DFT results

CoCu(001) slab (space group Pmmn, #59), film 20.1 angstroms in thickness by PBEsol → surface energy 2.15 J/m²
CuPt-type Ga2AsSb(11-20) slab, film 6.4 angstroms in thickness by LDA (remark: doubtful: it includes the strain energy of another functional's geometry) → surface energy 0.71 J/m²
Nb2WCN2 (space group P3m1), (11-20) surface, 7.4 Å film by r2SCAN (remark: doubtful: it includes the strain energy of another functional's geometry) → surface energy 3.32 J/m²
ScZnAlO4(11-20) slab (space group R3m, #160), film 4.8 angstroms in thickness by rigid-ion Morse (force field) → surface energy 1.76 J/m²
NiAl (space group P213), (001) surface, 9.3 Å film by MACE-MPA-0 (machine-learned potential) → surface energy 1.79 J/m²
In(10-11) slab (space group R-3m, #166), film 11.5 angstroms in thickness by PBE → surface energy 0.31 J/m² [experiment: In (I4/mmm): mean surface energy 0.63 J/m² (generally measured just below melting point)]
TaWGe2Si2 (space group Amm2), (010) surface, 9.3 Å film by PET-MAD-S 1.6 (machine-learned potential) → surface energy 1.85 J/m²
Mo2AsP (space group Pmc21), (010) surface, 19.2 Å film by PBE → surface energy 2.19 J/m²
Zn5SeTe4(11-20) slab (space group R3m, #160), film 8.5 angstroms in thickness by PBEsol → surface energy 0.31 J/m²
PdPb2(101) slab (space group I4/mcm, #140), film 11.1 angstroms in thickness by PET-OMAD-S (machine-learned potential) → surface energy 0.55 J/m²
PbZnO2(010) slab (space group P2_1/m, #11), film 12.9 angstroms in thickness by r2SCAN (remark: doubtful: the cells may differ in a second way, such as a distortion that only some of them made, so their differences needn't come from the stated change) → surface energy 0.38 J/m²
rhombohedral LiNbO3(11-20) slab (space group R3c, #161), film 7.7 angstroms in thickness by r2SCAN+rVV10 → surface energy 1.49 J/m²